ordered In0.5Al0.5P (P-4m2, no. 115), substitutional K on the In site / DFT (r2SCAN) / Bader charge of the K atom in charge state +1: 0.76 e / Bader charge of the K atom in charge state -1: 0.73 e / Bader charge of the K atom in charge state -2: 0.71 e
inverse spinel Zn2SnO4 (P4_122, no. 91), substitutional K on the Sn site / DFT (r2SCAN) (remark: this charge state isn't settled) / Bader charge of the K atom in charge state +2: 0.84 e / Bader charge of the K atom in charge state +1: 0.83 e / Bader charge of the K atom in charge state 0: 0.82 e / Bader charge of the K atom in charge state -3: 0.77 e